Simulation summary

GaBP2 (P3m1) / PBE / formation enthalpy -0.14 eV per atom
Al2B3N5 (R3m) / PET-OMat-S (machine-learned potential) / formation enthalpy -1.01 eV per atom
RbO3 (I4/mcm) / SevenNet-l3i5 (machine-learned potential) / formation enthalpy -0.64 eV per atom
ordered Zn0.875Hg0.125Se0.75Te0.25 (Amm2) / PBE+D3 (remark: doubtful: the cell isn't fully relaxed) / formation enthalpy -0.57 eV per atom
CoNiC2 (cobalt nickel carbide) (Amm2) / PBE / formation enthalpy 0.59 eV per atom
Sc6BN7 (C2/m) / PBEsol / formation enthalpy -1.49 eV per atom
LaScO3 (lanthanum scandium oxide) (P-3m1) / MACE-MPA-0 (machine-learned potential) / formation enthalpy -3.47 eV per atom
YSc2In2N5 (Cmcm) / PBE / formation enthalpy -0.92 eV per atom
LaLuAl2O6 (P4/mmm) / SevenNet-l3i5 (machine-learned potential) / formation enthalpy -3.22 eV per atom
intermetallic FeCo (R-3m) / MACE-MPA-0 (machine-learned potential) / formation enthalpy 0.05 eV per atom
ordered CdTe0.25Se0.25S0.5 (Cm) / revPBE / formation enthalpy -0.57 eV per atom
Cu3Au3Sn2 (R-3m) / PBE / formation enthalpy 0.06 eV per atom
In3AlAs3Sb (R3m) / SCAN (remark: doubtful: it includes the strain energy of another functional's geometry) / formation enthalpy -0.29 eV per atom
Bi3SbTe6 (R3m) / r²SCAN+D3(BJ) / formation enthalpy -0.23 eV per atom
Re2MoO9 (Cmmm) / PBE / formation enthalpy -1.77 eV per atom
ZnCu2P2 (zinc copper phosphide) (I4/mmm) / TPSS (remark: doubtful: it includes the strain energy of another functional's geometry) / formation enthalpy 0.13 eV per atom
W3TiS6Se2 (Imm2) / PBE+D3(BJ) / formation enthalpy -0.91 eV per atom
Hf2N2O (P2_1/m) / PBEsol / formation enthalpy -2.31 eV per atom
Ga3B3As2Sb4 (Cm) / PBE+D3(BJ) / formation enthalpy 0.15 eV per atom
Pb2CoMgO4 (lead cobalt magnesium oxide) (P4/mmm) / rVV10 / formation enthalpy -1.17 eV per atom
SnSe (tin selenide) (Pm-3m) / PBE / formation enthalpy -0.17 eV per atom [experiment: SnSe (Pnma): formation enthalpy -21.7 kcal/mol (298 K, hot-zone calorimetry)]
SnI2 (tin iodide), free-standing 2D crystal / PET-OMAD-S (machine-learned potential) / formation enthalpy -0.66 eV per atom
Sr2ZrOsO6 (P4/mmm) / MACE-MPA-0 (machine-learned potential) / formation enthalpy -2.57 eV per atom
LaTi2ScO6 (Cm) / PBEsol / formation enthalpy -3.15 eV per atom